According to rev-vdW-DF2, adsorbed HCO on Ir(211) bearing 1.6 preadsorbed 1,1,1,5,5,5-hexafluoroacetylacetonate (hfac) groups per nm² (1.82 nm² cell, hfac: hexafluoroacetylacetonate) (remark: this method missed its lab check on clean surfaces; the clean surface's cell may differ in width) has a ΔΔE_ads vs. clean surface (positive = weaker binding) of -0.02 eV. According to r2SCAN+rVV10//rev-vdW-DF2, adsorbed NH₃ on Ru(0001) bearing 1.3 preadsorbed 1,1,1,5,5,5-hexafluoroacetylacetonate (hfac) groups per nm² (1.59 nm² cell, hfac: hexafluoroacetylacetonate) (remark: the same calculation in rev-vdW-DF2 missed its lab check on clean surfaces; the clean surface's cell may differ in width) has a ΔΔE_ads vs. clean surface (positive = weaker binding) of -0.46 eV. At the optB88-vdW//rev-vdW-DF2 level, SiH3SiH2SiH2 adsorbed on Si-terminated tetragonal MoSi2(112) precovered with 2.4 (CH3)3CN per nm² (1.65 nm² cell) (remark: the same calculation in rev-vdW-DF2 missed its lab check on clean surfaces; the clean surface's cell may differ in width) shows a ΔΔE_ads vs. clean surface (positive = weaker binding) of 0.55 eV.